{"compound": "scandium vanadium oxide (ScVO3)", "space_group": "R-3, rhombohedral", "method": "GGA-PBEsol", "net magnetization [μ_B/atom]": 0.40}